Task: estimate the rev-vdW-DF2 result for NH₃(ads) → NH₂(ads) + H(ads) on Mo(110) at a PF₃ precoverage of 3.6 nm⁻² (surface cell area 1.12 nm²).
Answer: N-H distance in the transition state (breaking bond) 1.35 Å, magnitude of the transition state's imaginary frequency (rigid slab) 1287 cm-1, net Bader charge on the adsorbate in the transition state -0.23 e and zero-point correction to the forward barrier -0.19 eV

Q: What does rev-vdW-DF2 give for the reaction CHNH2* → CHNH* + H* on Al/Cu-terminated θ-CuAl2(101)?
A: The N-H distance in the transition state (breaking bond) is 1.48 Å, the magnitude of the transition state's imaginary frequency (rigid slab) is 1223 cm-1, the net Bader charge on the adsorbate in the transition state is -1.26 e and the zero-point correction to the forward barrier is -0.22 eV.

Q: What does rev-vdW-DF2 give for the reaction Mo((CH3)3CN)2(N(CH3)2)2(NH3)* → Mo((CH3)3CN)2(N(CH3)2)2(NH2)* + H* on Mo/N-terminated β-Mo2N(001) (remark: a much lower path may exist)?
A: The N-H distance in the transition state (breaking bond) is 1.33 Å, the magnitude of the transition state's imaginary frequency (rigid slab) is 1201 cm-1, the net Bader charge on the adsorbate in the transition state is -0.90 e and the zero-point correction to the forward barrier is -0.19 eV.